| compound | system | functional | remark | initial-state chemical shift of the O 1s binding energy from its mean in the defect-free film [eV] | initial-state oxygen 1s core-electron binding energy minus that of the same atom without the defect [eV] |
|---|---|---|---|---|---|
| amorphous InGaO_x (In/Ga = 1/5) | O atom (bonded to 4 Ga; 3.88 Å from the defect) at an O vacancy holding one H (charge +1; as H on metal; the missing O was bonded to 3 Ga; nearest metals Ga at 1.9 Å, Ga at 2.1 Å, Ga at 2.3 Å, In at 3.0 Å and Ga at 3.4 Å) | DFT-r2SCAN | not checked against measurements; a learned potential made the glass; without the cell's charged background, about 0.2 eV higher per unit of positive charge; with the core hole its sign may differ | 0.39 | 0.28 |
| amorphous In-Ga-Zn oxide (In:Ga:Zn = 1:1:2) | O atom (bonded to 2 In and 1 Zn; 3.45 Å from the defect) at an O vacancy (charge +2; the missing O was bonded to 2 In and 1 Ga; nearest metals In at 2.2 Å, Ga at 2.5 Å, In at 2.5 Å, Zn at 3.4 Å and In at 3.9 Å) | DFT-r2SCAN | not checked against measurements; a learned potential made the glass; includes a lasting rearrangement of the glass; without the cell's charged background, about 0.2 eV higher per unit of positive charge; with the core hole its sign may differ | 0.09 | 0.38 |
| a-InGaZnO$_4$ at a low density of 5.53 g/cm³ | O atom (bonded to 2 In and 1 Zn; 2.02 Å from the defect) at an O vacancy (charge 0; the missing O was bonded to 3 In and 1 Zn; nearest metals In at 1.7 Å, Zn at 2.0 Å, In at 2.5 Å, In at 2.9 Å and In at 2.9 Å) | DFT-r2SCAN | not checked against measurements; a learned potential made the glass; with the core hole its sign may differ | -0.53 | -0.32 |
| amorphous In-Ga-Zn oxide (In:Ga:Zn = 1:3:2) | O atom (bonded to 2 Ga and 1 Zn; 3.50 Å from the defect) at an O vacancy holding two H (charge 0; as two H on metals; the missing O was bonded to 2 Ga and 1 Zn; nearest metals Ga at 1.9 Å, Ga at 2.0 Å, Zn at 2.2 Å, Ga at 3.1 Å and Ga at 3.2 Å) | DFT-r2SCAN | not checked against measurements; a learned potential made the glass; with the core hole its sign may differ | 0.40 | -0.04 |
| amorphous oxide with a metal composition of In:Ga:Zn = 1:2:1 | O atom (bonded to 1 In and 2 Ga; 3.18 Å from the defect) at an O vacancy holding one H (charge -1; as H on metal; the missing O was bonded to 3 Ga; nearest metals Ga at 1.4 Å, Zn at 2.0 Å, Ga at 2.3 Å, Zn at 3.0 Å and Ga at 3.2 Å) | DFT-r2SCAN | not checked against measurements; a learned potential made the glass; metals trap two of the electrons, and in HSE06 such forms are almost never as stable as charge +1; without the cell's charged background, about 0.2 eV higher per unit of positive charge; with the core hole its sign may differ | -0.54 | -0.29 |
| amorphous oxide with a metal composition of In:Ga:Zn = 3:2:1 | O atom (of a hydroxyl; neighbours Ga at 2.02 Å (which has 5 O), Zn at 2.19 Å (5 O), In at 2.34 Å (4 O); H at 0.973 Å; 0.97 Å from the defect) at interstitial H (charge -1; as a hydroxyl; nearest metals Zn at 2.6 Å, Ga at 2.6 Å, In at 2.8 Å, Ga at 2.9 Å and Zn at 3.3 Å) | DFT-r2SCAN | not checked against measurements; a learned potential made the glass; metals trap two of the electrons, and in HSE06 such forms are almost never as stable as charge +1; includes a lasting rearrangement of the glass; without the cell's charged background, about 0.2 eV higher per unit of positive charge; with the core hole its sign may differ | 0.41 | 0.93 |
| amorphous-phase In$_2$O$_3$ | O atom (bonded to 3 In; 3.75 Å from the defect) at interstitial H (charge +1; as a hydroxyl; nearest metals In at 2.9 Å, In at 2.9 Å, In at 2.9 Å, In at 3.1 Å and In at 3.1 Å) | DFT-r2SCAN | not checked against measurements; a learned potential made the glass; without the cell's charged background, about 0.2 eV higher per unit of positive charge; with the core hole its sign may differ | -0.20 | -0.01 |
| amorphous GaZnO_x (Ga/Zn = 5/1) | O atom (bonded to 3 Ga; 2.50 Å from the defect) at an O vacancy holding two H (charge 0; as two H on metals; the missing O was bonded to 3 Ga; nearest metals Ga at 1.6 Å, Ga at 2.0 Å, Ga at 2.1 Å, Ga at 3.5 Å and Ga at 3.5 Å) | DFT-r2SCAN | not checked against measurements; a learned potential made the glass; with the core hole its sign may differ | 0.11 | -0.31 |